Computed values

[SCAN] zinc metastannate (ZnSnO3) in R3c (remark: doubtful: it includes the strain energy of another functional's geometry): energy per atom referenced to the R32 structure = -29.18 meV/atom
[MACE-MPA-0 (machine-learned potential)] YAlO3 in R-3c: energy per atom referenced to the R32 structure = -191.9 meV/atom
[SevenNet-0 (machine-learned potential)] KBe2BO3F2 in R32, started as C2: energy per atom referenced to the R32 structure = 0.030 meV/atom